- aqueous-phase [Cu(C₂H₃O₃)(H₂O)], distorted T-shaped, singlet, ligand bound by 1 alcohol OH and 1 carboxyl O, protonated at coordinated alcohol O; ligand, in any protonation state: glycolate: ωB97M-V/SMD//B3LYP-D4 with no outer waters Cu–O(carboxyl) Wiberg bond index 0.22, WBO(Cu–OH, ligand alcohol) 0.04, Cu–O(H2O) WBI 0.19